DFT results

tetragonal Sr2Pt4Al3Ge [P-4m2] by r2SCAN -> density of states at the Fermi level 0.45 per eV per atom
monoclinic BaSr2F7 [C2/m] by r2SCAN -> atomic volume 17.7 Å³/atom
cubic RhPdCuIn [F-43m] by r2SCAN -> PDOS(EF) of rhodium 4d orbitals per eV per atom of Rh 0.28, PDOS(EF) of palladium 4d orbitals per eV per atom of Pd 0.075, PDOS(EF) of copper 3d orbitals per eV per atom of Cu 0.12, PDOS(EF) of indium 5s orbitals per eV per atom of In 0.032, PDOS(EF) of indium 5p orbitals per eV per atom of In 0.16
cubic Y2NiIr [Fm-3m] by r2SCAN -> number of electrons in occupied 4d states per Y atom 2.2, occupied Y 4d band centre relative to EF -2.61 eV, number of electrons in occupied 3d states per Ni atom 8.9, occupied Ni 3d band centre relative to EF -1.62 eV, number of electrons in occupied 5d states per Ir atom 8.1, occupied Ir 5d band centre relative to EF -2.74 eV
monoclinic Zr2Nb4Al3C3 [C2/c] by r2SCAN -> formation enthalpy -0.69 eV per atom
rhombohedral Cs2ThPu3O12 [R-3] by r2SCAN+U -> energy above the hull (EAH) 107 meV per atom, crystallographic density Dx 6.60 g/cc
tetragonal Fe2Pd3Cu [P4/mmm] by r2SCAN -> worst-axis ρ0λ 11.3 ×10⁻¹⁶ Ω m², spin polarization P of the electric current 43 %
BaMg3Au [Pm-3m] by r2SCAN -> absorption cross section per particle volume (C_abs/V) for a small sphere immersed in water, 400 to 700 nm 18 μm²/μm³, absorption cross section per particle volume (C_abs/V) for a small sphere immersed in water, 700 to 1350 nm 5.4 μm²/μm³
hexagonal CsNpTe2 [P63/mmc] by HSE06 -> calculated minimum direct band gap 1.88 eV
hexagonal Zr3Ni2AuZn3 [P-62m] by r2SCAN -> Fermi-level density of states g(EF) in the presence of SOC 0.57 per eV per atom
rhombohedral GaAl(BO3)2 [R-3] by r2SCAN -> modulus of rigidity 134 GPa, E 334 GPa, Poisson's ratio 0.25, crystallographic density Dx 4.32 g/cc, K 214 GPa, universal anisotropy 0.45
NdRhSi2 [Cmcm] by r2SCAN -> C44 55.0 GPa, C55 37.1 GPa, C66 57.8 GPa
FePt6Cu [Fm-3m] by r2SCAN -> modulus of rigidity 84.9 GPa, E 228 GPa, Poisson's ratio 0.35, crystallographic density Dx 18.4 g/cc, K 246 GPa, universal anisotropy 0.39
trigonal YbZn2P2 [P-3m1] by r2SCAN -> B/G 1.59, longitudinal sound velocity 4.68 km s⁻¹, transverse wave speed cT 2.74 km s⁻¹, Debye-averaged speed of sound 3.03 km s⁻¹, θD 342 K, minimum lattice thermal conductivity κ_min 0.81 W/mK
Ru2MoSi [P4/mmm] by r2SCAN -> Mo quadrupolar coupling constant CQ (absolute value) 2.79 MHz, highest Mo NQR frequency 0.838 MHz, silicon electric field gradient (Vzz) -1.59 ×10²¹ V/m², Si-site field-gradient asymmetry parameter 0.00
double perovskite Ca2AlNbO6 by r2SCAN -> energy above the hull (EAH) 0.0 meV per atom, cohesive energy Ec 6.41 eV per atom, crystallographic density Dx 4.44 g/cc
hexagonal copper diselenide [P63/mmc] by r2SCAN -> PDOS(EF) of copper 3d orbitals per eV per atom of Cu 0.35, PDOS(EF) of selenium 4p orbitals per eV per atom of Se 0.52
orthorhombic CsSc2F7 [Cmmm] by r2SCAN -> energy above the hull (EAH) 8 meV per atom, cohesive energy Ec 5.54 eV per atom, crystallographic density Dx 3.97 g/cc
RbCu2VS4 [Ama2] by r2SCAN + SOC -> SOC-induced valence-band spin splitting 0.00 meV, k-linear spin-splitting coefficient of the valence band 0.07 eV Å, conduction-band spin splitting Δc 7 meV
hexagonal Zr3FeAl3Sn2 [P-62m] by r2SCAN -> C11 167 GPa, C12 77.2 GPa, C13 71.2 GPa, C33 201 GPa, C44 86.5 GPa
orthorhombic Ru3CuGa4 [Pmmm] by r2SCAN -> Bader partial charge averaged over Ru sites -0.63 e, Bader partial charge averaged over Cu sites -0.09 e, Bader partial charge averaged over Ga sites 0.49 e
orthorhombic KNa2FeO3 [Pnma] by r2SCAN+U -> shortest Fe–O bond length 1.86 Å, shortest Na–O bond length 2.30 Å, shortest K–O bond length 2.72 Å
monoclinic CrI2Br [C2/m] by r2SCAN+U+rVV10 -> energy above the hull (EAH) 9 meV per atom, crystallographic density Dx 4.94 g/cc, ΔEf with SOC -0.691 eV per atom
Li4MnTaO6 [C2] by r2SCAN+U -> mean Mn spin magnetic moment including the spin polarization it induces 4 μ_B